Calculated properties

According to HSE06 on r2SCAN geometries, an O atom (bonded to 1 In, 1 Ga and 1 Zn; 3.36 Å from the defect) at an O vacancy (charge +2; the missing O was bonded to 2 Ga and 1 Zn; nearest metals Ga at 1.6 Å, Ga at 2.0 Å, Zn at 2.4 Å, Ga at 3.3 Å and Zn at 3.3 Å) in In-Ga-Zn oxide (amorphous, 1:3:6 metal atomic ratio) (remark: such values missed their lab check; a learned potential made the glass; includes a lasting rearrangement of the glass) has a ¹⁷O quadrupole coupling C_Q (eQV_zz/h) of 4.30 MHz.
According to DFT-r2SCAN, an O atom (bonded to 1 In and 2 Zn; 2.82 Å from the defect) at an O vacancy with one H 2.3 Å away (charge -1; as H on metal; the missing O was bonded to 2 In and 1 Zn; the metals nearest to the vacant site are In at 1.6 Å, In at 1.8 Å, Zn at 2.3 Å, Zn at 2.8 Å and Zn at 3.3 Å) in In-Ga-Zn oxide (amorphous, 2:1:2 metal atomic ratio) (remark: such values missed their lab check; a learned potential made the glass; metals trap two of the electrons, and in HSE06 such forms are almost never as stable as charge +1) has a ¹⁷O quadrupole coupling C_Q (eQV_zz/h) of 5.81 MHz and a ηQ of 0.08.
At the LAK on r2SCAN geometries level, an O atom (bonded to 1 In and 3 Ga; 3.03 Å from the defect) at interstitial H (charge +1; as a hydroxyl; nearest metals Ga at 2.5 Å, In at 2.9 Å, In at 2.9 Å, Ga at 3.0 Å and Ga at 3.2 Å) in amorphous In-Ga mixed oxide with a molar In-to-Ga ratio of 1:2 (remark: such values missed their lab check; a learned potential made the glass; the structure isn't a minimum in HSE06) shows a ¹⁷O quadrupole coupling C_Q (eQV_zz/h) of -1.54 MHz.
According to HSE06 on r2SCAN geometries, an O atom (of a hydroxyl; neighbours Ga at 1.98 Å (which has 5 O), Ga at 2.01 Å (5 O); H at 0.970 Å; 0.97 Å from the defect) at interstitial H (charge -1; as a hydroxyl; nearest metals Ga at 2.4 Å, Ga at 2.5 Å, Ga at 2.8 Å, Ga at 3.0 Å and Ga at 3.0 Å) in amorphous Ga2O3 (remark: such values missed their lab check; a learned potential made the glass; metals trap two of the electrons; includes a lasting rearrangement of the glass; the sign means little, as η is near 1) has a ¹⁷O quadrupole coupling C_Q (eQV_zz/h) of 6.99 MHz and a ηQ of 0.85.
At the LAK on r2SCAN geometries level, an O atom (bonded to 3 In and 1 Ga; 2.46 Å from the defect) at an O vacancy (charge 0; the missing O was bonded to 3 In and 1 Ga; nearest metals Ga at 1.6 Å, In at 2.1 Å, In at 2.3 Å, In at 2.6 Å and In at 3.2 Å) in amorphous In-Ga mixed oxide with a molar In-to-Ga ratio of 1:1 (remark: such values missed their lab check; a learned potential made the glass) shows a ¹⁷O quadrupole coupling C_Q (eQV_zz/h) of 3.81 MHz.
According to LAK on r2SCAN geometries, an O atom (bonded to 2 Ga and 1 Zn; 2.73 Å from the defect) at an O vacancy holding two H (charge 0; as two H on metals; the missing O was bonded to 2 Ga and 2 Zn; nearest metals Zn at 1.7 Å, Ga at 2.0 Å, Ga at 2.2 Å, Zn at 2.4 Å and Zn at 3.5 Å) in amorphous Ga-Zn mixed oxide with a molar Ga-to-Zn ratio of 2:1 (remark: such values missed their lab check; a learned potential made the glass) has a ¹⁷O quadrupole coupling C_Q (eQV_zz/h) of 4.46 MHz.
At the r2SCAN with semicore states level, an O atom (bonded to 1 In and 2 Ga at 1.82 to 2.26 Å) in In-Ga-Zn oxide (amorphous, 1:2:1 metal atomic ratio) (pristine structure from quench run 6) (remark: such values missed their lab check; a learned potential made the glass) shows a ¹⁷O quadrupole coupling C_Q (eQV_zz/h) of 5.36 MHz.
At the LAK on r2SCAN geometries level, an O atom (bonded to 3 In; 3.87 Å from the defect) at an O vacancy (charge +2; the missing O was bonded to 2 In and 1 Ga; nearest metals Ga at 2.6 Å, In at 2.6 Å, In at 2.8 Å, In at 3.2 Å and In at 3.4 Å) in amorphous In-Ga mixed oxide with a molar In-to-Ga ratio of 2:1 (remark: such values missed their lab check; a learned potential made the glass; includes a lasting rearrangement of the glass) shows a ¹⁷O quadrupole coupling C_Q (eQV_zz/h) of 5.76 MHz.